First-principles data

GaScN2 (P3m1)
functional: DFT-HSE06
calculated bandgap: 3.6 eV

ZrHfBa2O6 (P4/mmm)
functional: PBEsol+U
Hill shear modulus: 102.0 GPa
isotropic Young's modulus in the Voigt–Reuss–Hill (VRH) scheme: 254.0 GPa
second-order elastic constant C11: 333.5 GPa
second-order elastic constant C12: 82.69 GPa
second-order elastic constant C13: 82.69 GPa

Zn3CdS4 (P3m1)
functional: PET-OMAD-S (machine-learned potential)
ΔEf: -0.8 eV/atom

rock-salt LaTe, (110)-plane biaxial strain: +0.75%
functional: DFT-r2SCAN
density ρ: 6.421 g/cm3
avg. NN distance rNN: 3.247 angstrom
shortest bond length from Te to its first coordination sphere: 3.247 angstrom
maximum distance from Te to its first-shell neighbors: 3.270 angstrom
(110) out-of-plane strain: -0.692 %
measured: unstrained LaTe (cubic, Fm-3m): density = 6.68 g/cm³ (theoretical density)